DFT results

Compound & Symmetry & Case & Functional & Remark & Result & measured \\
\hline
antiperovskite GaCr$_{3}$N & Pm$\bar{3}$m, #221 & - & DFT-r2SCAN & - & density of states within about 0.2 eV of the Fermi level 0.933 states/eV per atom; shear modulus (Hill average) 121.2 GPa; Young's modulus (Hill average) 314.7 GPa; elastic constant C11 507.5 GPa; elastic constant C12 137.2 GPa; elastic constant C44 90.63 GPa & - \\
InTi$_{2}$ & Cmcm, #63 & (001) plane strained biaxially by -2.25%, remaining dimensions unchanged & PET-OMat-S (machine-learned potential) & - & lowest optical phonon at the zone centre (negative if imaginary) 11.08 cm⁻¹ & - \\
GaW$_{2}$C & P6$_{3}$/mmc, #194 & at 3 gigapascals & DFT-r2SCAN & - & calculated band gap 0.00 eV & - \\
TlLiS & P4/nmm, #129 & - & rev-vdW-DF2 & - & energy of formation -0.90 eV/atom & - \\
NiPt$_{2}$W & I$\bar{4}$m2, #119 & - & PET-OMat-S (machine-learned potential) & - & volume 14.4 Å³/atom & - \\
Na2BaS2 & I4/mmm & - & WC & - & calculated smallest direct gap 2.230 eV & - \\
Ge$_{2}$Si$_{3}$ & Cm, #8 & - & PET-OMat-S (machine-learned potential) & without LO-TO splitting & top optical phonon 482 cm-1 & - \\
Mn$_{7}$Pd & Fm$\bar{3}$m, #225 & - & MACE-MPA-0 (machine-learned potential) & - & volume 12.4 Å³/atom & - \\
BiCa$_{2}$K$_{2}$As & P4mm, #99 & +0.75% equibiaxial strain in (001) & DFT-r2SCAN & - & energy relative to the unstrained cell 0.460 meV/atom; mean in-plane stress, positive in tension 0.257 GPa & - \\
NbTiAs & P4/nmm, #129 & - & PET-OMAD-S (machine-learned potential) & - & energy of formation -0.69 eV/atom & - \\
InLiCs$_{2}$Cl$_{6}$ & P$\bar{3}$m1, #164 & - & HSE06+BSE & - & binding energy of the lowest direct exciton 1.278 eV; energy of the lowest bright exciton 4.156 eV; refractive index at 589 nm with excitons 1.837 & - \\
CdInAsS & R3m & - & mBJ & - & mean electron mass 0.12 m_e & - \\
Sr2Rh3Al & R-3m & - & DFT-HSE06 & - & density of states within about 0.2 eV of the Fermi level 0.330 states/eV per atom & - \\
MgZrSc$_{2}$ & Pmmm, #47 & - & PET-OMat-S (machine-learned potential) & - & bulk modulus 51 GPa & - \\
SrCaC2O6 & R-3 & - & MACE-MPA-0 (machine-learned potential) & - & bulk modulus 68 GPa & - \\
cubic perovskite MoBaO$_{3}$ & - & [001] axis strained uniaxially by +1% & PBEsol+DMFT & - & largest lasting moment of a d shell in the paramagnet 0.611 μB; largest instantaneous moment of a d shell 1.809 μB; mass enhancement of the quasiparticles 1.631 & - \\
AuRh$_{3}$ & Pm$\bar{3}$m, #221 & - & DFT-r2SCAN & - & volume 14.8 Å³/atom & - \\
WSnS$_{4}$ & P2/m, #10 & - & r2SCAN+rVV10+SOC & - & volume 21.2 Å³/atom & - \\
B19′ TiNi & - & +1.2% [100]/[010] shear strain & MEAM (force field) & doubtful: it relaxed to a cell whose proportions differ from the given one's by over 8% & lowest optical phonon at the zone centre (negative if imaginary) 195.7 cm⁻¹ & - \\
MgYCuAs2 & Cm & - & DFT-HSE06 & - & volume 20.7 Å³/atom & - \\
Cu2O & Pn-3m & +3% shear strain between [110] and [001] & DFT-r2SCAN & without LO-TO splitting & top optical phonon 650 cm-1 & unstrained Cu2O (Pn-3m): highest zone-centre phonon 79 meV (Γ4- (Γ15-) mode) \\
VTlCs$_{2}$Se$_{4}$ & I$\bar{4}$2m, #121 & - & mBEEF & - & volume 37.7 Å³/atom & - \\
Hf$_{2}$YN$_{3}$ & P$\bar{3}$m1, #164 & - & HSE03+SOC & - & density of states within about 0.2 eV of the Fermi level 0.222 states/eV per atom & - \\
CaCdO2 & R-3m & - & DFT-r2SCAN & - & energy of formation -2.25 eV/atom & - \\